Computed values

PBEsol at r²SCAN's lattice gives the vacancy-beryllium pair (V_{As}–Be_{Ga}) in CuAu-I ordered InGaAs₂ (P4̄m2, no. 115) (In and Ga in alternate (001) planes (the real alloy is mostly random), charge +2, Cs symmetry, local vibrational mode: the 3rd highest of 3) a vibrational wavenumber in the harmonic approximation using a cell with 64 sites and a single k point of 281 cm-1.

HSE06 on r²SCAN geometries predicts that an H atom (neighbours Zn at 1.62 Å (which has 3 O), Zn at 1.81 Å (4 O), Zn at 1.90 Å (4 O); nearest O at 2.30 and 2.56 Å) at an O vacancy with one H 4.0 Å away (charge 0; as H on metal; the missing O was bonded to 4 Zn; the metals nearest to the vacant site are Zn at 1.7 Å, Zn at 1.9 Å, Zn at 2.0 Å, In at 2.5 Å and Zn at 3.2 Å) in a-In–Ga–Zn–O with cation ratio In:Ga:Zn = 5:1:6 (remark: a learned potential made the glass; it may ionize in a larger cell; this form is never the stable one in HSE06) has a local s spin magnetization inside the PAW sphere of 0.005 electrons.

HSE06 ΔSCF on r²SCAN geometries gives an In atom (neighbours O at 2.00, 2.13 and 2.15 Å; H at 1.73 Å; nearest metal Zn at 3.29 Å; 1.73 Å from the defect) at an O vacancy with one H 3.5 Å away (charge -1; as H on metal; the missing O was bonded to 3 In and 1 Zn; the metals nearest to the vacant site are Zn at 1.5 Å, Zn at 1.7 Å, Zn at 1.8 Å, Zn at 2.4 Å and Zn at 3.2 Å) in amorphous form of InGaZnO₄ (remark: not checked against measurements; a learned potential made the glass; metals trap two of the electrons, and in HSE06 such forms are almost never as stable as charge +1; includes a lasting rearrangement of the glass; without the cell's charged background, about 0.2 eV higher per unit of positive charge) an In 3d chemical shift in binding energy, referenced to the average of all In sites in the defect-free film of -0.13 eV.

r²SCAN with half a core hole gives an O atom (neighbours Ga at 2.05 Å (which has 5 O), In at 2.13 Å (4 O), Ga at 2.14 Å (6 O), In at 2.17 Å (6 O)) in amorphous ternary oxide containing indium and gallium in a mole ratio of 1 to 2 (non-defective cell, melt-quench realization 1, spectrum broadened by 1 eV, photon energies calibrated using the experimental ZnO peak) (remark: not checked against measurements; a learned potential made the glass) an O K-edge σ_abs at peak 1 of 3 of 0.96 Mb, a X-ray absorption cross-section σ at the 2nd of 3 O K-edge peaks of 0.83 Mb and a maximum cross-section of the 3rd of 3 peaks in the O K-edge absorption spectrum of 1.00 Mb.

DD-PBE0 on HSE06 geometries gives the titanium-lanthanum pair (Ti_{Hf}–La_{Zr}) in hafnium zirconate (HfZrO₄) (Pc, no. 7) (polar orthorhombic phase, Hf and Zr in alternate (001) planes, charge 0, spin 1/2, about C1 symmetry, nucleus: Ti with 7 O at 1.82 to 2.59 Å, part of the defect, 2.59 Å from the atom with the most spin) (remark: transition-metal guests' couplings missed their lab check; a lower, rearranged state exists) a ⁴⁷Ti Fermi contact term a_iso of 1.91 MHz and a ⁴⁷Ti anisotropic hyperfine coupling b (A∥ = a + 2b) of 0.26 MHz.

r2SCAN predicts that an H atom (neighbours Zn at 1.78 Å (which has 4 O), In at 1.85 Å (5 O); nearest O at 2.27 and 2.36 Å) at an O vacancy with one H 2.3 Å away (charge -1; as H on metal; the missing O was bonded to 1 In, 2 Ga and 1 Zn; the metals nearest to the vacant site are Ga at 1.6 Å, In at 1.7 Å, Ga at 2.5 Å, Zn at 2.6 Å and In at 3.7 Å) in a-In–Ga–Zn–O with cation ratio In:Ga:Zn = 1:2:1 (remark: such values missed their lab check, which had only other elements; a learned potential made the glass; metals trap two of the electrons, and in HSE06 such forms are almost never as stable as charge +1) has a ²H quadrupole coupling constant C_Q of 0.066 MHz and an asymmetry η_Q of the quadrupole coupling tensor of 0.19.

optB88-vdW//rev-vdW-DF2 gives SiH₂Cl₂(ads) → SiH₂Cl(ads) + Cl(ads) over Cp-precovered (1.9 per nm²) Ni/Si-terminated NiSi(111) (1.54 nm² surface supercell) (remark: the same calculation in rev-vdW-DF2 missed its lab check on clean surfaces' barriers; an adsorbed state may be short-lived; getting through the layer probably has a higher barrier; only an estimate, as no saddle converged) an E_a from the adsorbed reactant of 0.17 eV.

r²SCAN+rVV10 predicts that the etch step Cl(g) → Cl (on the site's own Si and its neighbour Si), with the surface's Si-Si (the named bond) parted (the first reaction of Cl• near the Si-Si dimer bond of (*Si)2(*SiCl)SiCl; doped with As; As in place of a subsurface Si, two bonds from the site) on Si(100)-(2×1), with one Cl on each dimer atom (1.18 nm² cell) (remark: for very heavy doping, and the dopant's effect is uncertain by about 0.1 eV) has an outward dipole moment of the cell with the products adsorbed, relative to the unreacted surface of -0.29 e Å.

r²SCAN+rVV10//rev-vdW-DF2 predicts that the reaction SiCl4* → SiCl3* + Cl* on Si-terminated NbSi2(10-12) precovered with 6.5 CH3 per nm² (1.53 nm² cell) (remark: the same calculation in rev-vdW-DF2 missed its lab check on clean surfaces' barriers; the barrier may be too high, as the path starts above the reactants' lowest state; the surface itself rearranges; may include a further rebuilding of the surface; the barrier may be too low, as DFT didn't follow the whole path) has an energy of the activated complex relative to the reactant in the gas phase of 1.30 eV.

HSE06 on r²SCAN geometries predicts that a Zn atom (with a share of the trapped electrons; neighbours O at 1.94, 2.10 and 2.14 Å; nearest metal Zn at 2.42 Å; 1.59 Å from the defect) at an O vacancy (charge 0; the missing O was bonded to 1 Ga and 2 Zn; nearest metals Zn at 1.6 Å, Zn at 1.6 Å, Ga at 2.4 Å, Zn at 2.7 Å and Zn at 2.8 Å) in amorphous ternary oxide containing gallium and zinc in a mole ratio of 1 to 5 (remark: such values missed their lab check; a learned potential made the glass; the sign means little, as η is near 1) has a ⁶⁷Zn quadrupole coupling constant (C_Q) of -23.4 MHz and an asymmetry η_Q of the quadrupole coupling tensor of 0.97.

HSE06 gives the aluminum-aluminum pair (Al_{Ge}–Al_{Ge}) in rutile germanium oxide (minimum-energy configuration at every charge state) (remark: the supercell may bias an open shell's anisotropy; not checked against measurements) a slope of defect formation energy vs. (001) biaxial tensile strain, charge state -1, Fermi level at VBM of -2 meV/% and a formation energy change per unit tensile strain under [100] uniaxial stress, q = -1, E_F at the valence band maximum of -1 meV/%.

PBEsol on rescaled r²SCAN geometries gives a suspended (112̄0)-oriented film, 0.68 nm in thickness, of elemental ruthenium (Ru) (P6₃/mmc, no. 194) (5-atomic-layer slab, ordered H adsorption on the top side at a coverage of 5 × 10¹⁴ atoms/cm², conduction along [0001] at 300 K) (remark: not checked against measurements; functionals differ widely on its moments) a ballistic conductance per unit width of 10.2 G₀/nm, a specific ballistic conductance G_b/A of 1.17 ×10¹⁵ S/m², a conductance per unit cross section relative to bulk in the ballistic limit of 0.691, a ratio of electrical conductivity to that of the bulk for a common constant relaxation time of 0.290, a proportion of the ballistic conductance G_bal in the spin channel with the higher transmission of 51 % and a ballistic conductance relative to the clean film along the same crystal direction of 0.818.